DFT results

We ran r2SCAN+rVV10 on wurtzite Zn0.67Mg0.33O with Ga on 8.33% of the cation sites and compensating vacancies on 4.17% of the cation sites (stress-free, one quasi-random Zn26Mg16Ga4O48 cell, single domain) (remark: not checked against measurements) and found that its piezoelectric constant e33 is 1.85 C/m², its piezoelectric constant e31 is -0.61 C/m², its piezoelectric constant e15 is -0.44 C/m² and its piezoelectric constant e31,f of a clamped film is -1.91 C/m². When As-doped wurtzite Al0.67Sc0.33N (8.33% anion substitution) (fully relaxed, single Al32Sc16N44As4 SQS, single domain) is calculated with DFT-HSE06 (remark: not checked against measurements), the piezoelectric constant e33 is 1.67 C/m², the piezoelectric constant e31 is -0.54 C/m², the piezoelectric constant e15 is -0.23 C/m² and the piezoelectric constant e31,f of a clamped film is -1.27 C/m². When wurtzite AlN:Mg,Zr (25 cation% Mg, 25 cation% Zr, substituted only in every second basal plane) (σ = 0, Al24Mg12Zr12N48 supercell, monodomain) is calculated with r2SCAN+rVV10 (remark: not checked against measurements), the piezoelectric constant e33 is 2.09 C/m², the piezoelectric constant e31 is -0.54 C/m², the piezoelectric constant e15 is -0.41 C/m² and the piezoelectric constant e31,f of a clamped film is -1.78 C/m². We ran DFT (LDA) on ZnO (wurtzite), Ge content 2.08% of cation sites, compensating cation vacancies 2.08% of cation sites (fully relaxed, single Zn46GeO48 SQS, single domain) (remark: not checked against measurements) and found that its piezoelectric constant e33 is 1.29 C/m², its piezoelectric constant e31 is -0.69 C/m², its piezoelectric constant e15 is -0.52 C/m² and its piezoelectric constant e31,f of a clamped film is -1.34 C/m². When cation–anion codoped Pca2₁ ZrO2 (Sc on 6.25% of cation sites, H on 3.12% of anion sites) (zero external stress, one Zr30Sc2O62H2 SQS supercell, one domain, index 1 for the long axis and 3 for the polar axis, pointing along P relative to fluorite) is calculated with DFT-PBEsol (remark: not checked against measurements), the piezoelectric constant e33 is -1.39 C/m², the piezoelectric constant e31 is -1.42 C/m², the piezoelectric constant e32 is -1.69 C/m², the piezoelectric constant e15 is -0.24 C/m² and the piezoelectric constant e24 is 0.68 C/m². When Cd-substituted wurtzite ZnO (8.33% cation-site substitution) ((0001) film, biaxial strain ε = +1%, one Zn44Cd4O48 quasirandom cell, no domain walls) is calculated with DFT (LDA) (remark: not checked against measurements), the piezoelectric constant e33 is 1.49 C/m², the piezoelectric constant e31 is -0.61 C/m², the piezoelectric constant e15 is -0.50 C/m² and the piezoelectric constant e31,f of a clamped film is -1.46 C/m². When polar o-ZrO2 co-doped on the cation sublattice with Ge (6.25%) and Sn (6.25%) (zero external stress, one Zr28Ge2Sn2O64 SQS supercell, one domain, index 1 for the long axis and 3 for the polar axis, pointing along P relative to fluorite) is calculated with DFT-PBEsol (remark: not checked against measurements), the piezoelectric constant e33 is -2.35 C/m², the piezoelectric constant e31 is -3.17 C/m², the piezoelectric constant e32 is -2.53 C/m², the piezoelectric constant e15 is -0.45 C/m² and the piezoelectric constant e24 is 0.88 C/m². We ran DFT (LDA) on polar orthorhombic (Pca21) Hf0.5Zr0.5O2 with Y on 6.25% of the cation sites and P on 6.25% of the cation sites (stress-free, one quasi-random Hf14Zr14Y2P2O64 cell, single domain, axis 1 the long one and 3 along the polarization as counted from fluorite) (remark: not checked against measurements; functionals disagree widely) and found that its piezoelectric constant e33 is -0.88 C/m². When Hf0.5Zr0.5O2 (orthorhombic, Pca21, polar) with 6.25% of the anions replaced by Se (zero external stress, one Hf16Zr16O60Se4 SQS supercell, one domain, index 1 for the long axis and 3 for the polar axis, pointing along P relative to fluorite) is calculated with r2SCAN+rVV10 (remark: not checked against measurements), the piezoelectric constant e33 is -1.20 C/m², the piezoelectric constant e31 is -1.28 C/m², the piezoelectric constant e32 is -2.54 C/m², the piezoelectric constant e15 is -0.29 C/m² and the piezoelectric constant e24 is 0.55 C/m². We ran DFT (LDA) on the polar Pca2₁ phase of Hf0.25Zr0.75O2 with 3.12 cat.% Mg and compensating vacancies on 1.56% of O sites (zero external stress, one Zr24Hf7MgO63 SQS supercell, one domain, index 1 for the long axis and 3 for the polar axis, pointing along P relative to fluorite) (remark: not checked against measurements) and found that its piezoelectric constant e33 is -1.54 C/m², its piezoelectric constant e31 is -0.99 C/m², its piezoelectric constant e32 is -1.57 C/m², its piezoelectric constant e15 is -0.15 C/m² and its piezoelectric constant e24 is 0.76 C/m². When polar orthorhombic Hf0.5Zr0.5O2 (No. 29) with 1.56% of the anions replaced by C and 1.56% of the O sites vacant to balance charge (zero external stress, one Hf16Zr16CO62 SQS supercell, one domain, index 1 for the long axis and 3 for the polar axis, pointing along P relative to fluorite) is calculated with DFT-PBEsol (remark: not checked against measurements), the piezoelectric constant e33 is -1.06 C/m², the piezoelectric constant e31 is -1.25 C/m², the piezoelectric constant e32 is -1.30 C/m², the piezoelectric constant e15 is -0.15 C/m² and the piezoelectric constant e24 is 0.86 C/m². We ran DFT-PBEsol on Cd-substituted wurtzite ZnS (8.33% cation-site substitution) (fully relaxed, single Zn44Cd4S48 SQS, single domain) (remark: not checked against measurements) and found that its piezoelectric constant e33 is 0.20 C/m², its piezoelectric constant e31 is -0.16 C/m², its piezoelectric constant e15 is -0.11 C/m² and its piezoelectric constant e31,f of a clamped film is -0.23 C/m².